compound  case  method  remark  A_iso(¹⁷O) [MHz]  smallest-magnitude principal value of the ¹⁷O hyperfine tensor [MHz]  intermediate-magnitude principal value of the ¹⁷O hyperfine tensor [MHz]  principal value of A(¹⁷O) with the largest magnitude [MHz]
amorphous InGaZnO4 of low density (5.53 g/cm³)  O atom (neighbours Ga at 1.88 Å (which has 4 O), Zn at 1.89 Å (3 O), Zn at 2.07 Å (5 O); 2.48 Å from the defect) with the most spin in its sphere at interstitial H (charge 0; as H on metal; nearest metals Zn at 1.7 Å, Zn at 1.8 Å, Ga at 3.1 Å, Zn at 3.4 Å and Ga at 3.6 Å)  r2SCAN meta-GGA  a learned potential made the glass; the structure isn't a minimum in HSE06; this form is never the stable one in HSE06  -40.0  4.0  5.0  -128